Simulation summary

formula, space group, case, functional, remark, average electron effective mass [m₀]
CaTlInN2, Cm, -, GGA-PBE, -, 0.07
ZrBr4, P2/c, -, rev-vdW-DF2, doubtful, 2.91
ordered Zr0.75Ti0.25O2, I-42m, "+1.5% biaxial strain in the (001) plane, other dimensions held", GGA-PBE, doubtful, 2.60
YGa2Al3N6, Cm, -, GGA-PBE, -, 0.26
rock-salt SrSe, Fm-3m, "+2.4% uniaxial strain along [001], other dimensions held", GLLB-SC, doubtful, 0.42
Hf3Si3N8, R3, -, GGA-PBE, doubtful, 1.06
Bi2FeAlO6, R3, -, GGA-PBE, not the ground state, 3.76
BaScO2I, Cmcm, -, r2SCAN+D3(BJ), -, 0.63
W2Mo2S7Se, Pm, -, PBE+D3(BJ), "doubtful: the k-points may have missed a band edge, or a crossing of bands", 0.61
La2ScAlO6, R-3, +2% biaxial strain in the (0001) plane, GGA-PBEsol, doubtful, 2.18
WMoSSe3, P3m1, -, GFN1-xTB (tight binding), doubtful: it relaxed to a cell whose proportions differ from the given one's by over 8%, 0.84
LiNbO3-type MgTiO3, R3c, -, GGA-PBE, doubtful, 1.83
Pb6OTe5, C2/m, -, GGA-PBE, doubtful, 0.15
CaPbAl4Se8, P422, -, GGA-PBE, -, 0.38
ordered Sc0.75In0.25N, R-3m, -, LAK, -, 0.48
K3NbO8, I-42m, "+2% biaxial strain in the (110) plane, other dimensions held", GGA-PBEsol, -, 2.22